First-principles data

PET-OMat-S+D3(BJ) (machine-learned potential) gives triclinic C4H8N10O8 (P-1) (external pressure of 1 GPa) (remark: without LO-TO splitting) a highest optical phonon frequency at Γ of 3352 cm^-1.

rSCAN gives orthorhombic ordered Cs2PbCl2I0.5Br1.5 (Amm2) an electron effective mass of 0.34 m₀.

HISS predicts that monoclinic C2As2F12N2Te4 (P2_1/c) (external pressure of 2 GPa) (remark: doubtful) has a hole eff. mass (directional harmonic avg.) of 2.956 m₀.

HLE17 gives orthorhombic In2Te (indium telluride) (Cmcm) (external pressure of 1 GPa) a density of states within about 0.2 eV of the Fermi energy of 0.349 states/eV per atom.

r²SCAN gives tetragonal InSc2CSn (P4/mmm) a density of states within about 0.2 eV of the Fermi energy of 0.362 states/eV per atom.

PET-OMat-S (machine-learned potential) gives rhombohedral Rh2CoAgAl4 intermetallic (R-3m) a C44 of 39.46 GPa, a νH of 0.388, a longitudinal wave speed cL in a polycrystal of 5.312 km/s, a transverse sound velocity vt of the polycrystalline aggregate of 2.274 km/s and a Debye temperature (elastic) of 319.1 K.

MACE-MPA-0+D3(BJ) (machine-learned potential) predicts that trigonal SiP2O6F2 (P-3) (-1.5% biaxial strain parallel to (0001)) has an average volume per atom of 12.2 A^3/atom.

HLE17 predicts that orthorhombic Hf3WCo2Ge3 (hafnium tungsten cobalt germanide) (Amm2) (in the unit cell of Ti3WCo2Ge3) has a calculated band gap of 0.00 eV.

GGA-PBEsol gives triclinic La4PdPt3Si4 (lanthanum palladium platinum silicide) (P1) (C2 configuration) an average volume per atom of 21.6 A^3/atom.

SevenNet-l3i5 (machine-learned potential) gives Ba2Zn2GeSn (P-6m2) (-3% uniaxial strain along [0001]) an average volume per atom of 30.1 A^3/atom.

LDA predicts that Ta2CoAl4 (Cm) has a calculated band gap of 0.00 eV.

r²SCAN gives hexagonal Ta6FeAlGa intermetallic (P-6) (uniaxially strained by -0.5% along [0001]) an average transverse strain of 0.207 %.

r²SCAN gives Fe5Pt2PdNi2 (P4/mmm) (+1.2% biaxial strain in the (100) plane) a density of states within about 0.2 eV of the Fermi energy of 0.625 states/eV per atom, a near-EF spin polarization of -54.84 % and a highest spin moment of any atom of 3.132 Bohr magnetons.

M11 gives monoclinic RaSrO4 (radium strontium oxide) (C2/m) (external pressure of 12 GPa) a calculated lowest direct bandgap of 9.580 eV.

PET-MAD-S 1.6 (machine-learned potential) predicts that rhombohedral Y5Zr3N8 (yttrium zirconium nitride) (R-3m) has an average volume per atom of 13.6 A^3/atom.

r2SCAN+D3(BJ) predicts that C26H10N4 (P-1) (at 6 GPa) has a unit cell dimension a of 3.434 Å, a cell length b of 8.753 Å, a unit cell dimension c of 11.39 Å, a density ρ of 1.839 g/cm3, a ⟨dNN⟩ of 1.187 Å and a smallest first-neighbour distance of carbon of 1.076 Å.

SOGGA11 predicts that orthorhombic Ta3HgN (tantalum mercury nitride) (Cmcm) (remark: doubtful: it includes the strain energy of another functional's geometry) has an E_form of -0.47 eV/atom.

GW (G0W0 from PBEsol) gives orthorhombic Nb2MoO8 (niobium molybdenum oxide) (Cmm2) (+3% biaxial strain parallel to (001)) a calculated band gap of 2.42 eV.

LDA (VWN) predicts that Ag6Cu (R-3) has a density of states within about 0.2 eV of the Fermi energy of 0.270 states/eV per atom.

HSE06 predicts that Pb4CdTe5 (I4/mmm) (-2% biaxial strain in the (001) plane) has a strain component in the direction normal to (001) of 0.369 %.

WC predicts that monoclinic ordered Cs2Rb2Zn0.5Hg0.5Bi2 (C2/m) (external pressure of 1 GPa) (remark: doubtful) has a hole eff. mass (directional harmonic avg.) of 1.040 m₀.

GGA-PBEsol predicts that trigonal Mg3Pd4Hg2 intermetallic (P-3m1) has an average volume per atom of 16.7 A^3/atom.

vdW-DF-cx gives trigonal ScGaWO6 (scandium gallium tungsten oxide) (P-31c) (remark: doubtful) a hole eff. mass (directional harmonic avg.) of 2.717 m₀.

GGA-PBEsol gives tetragonal AgCu2AsSe4 (I-42m) (in the unit cell of AgCu2SbSe4) a bulk elastic modulus of 51 GPa.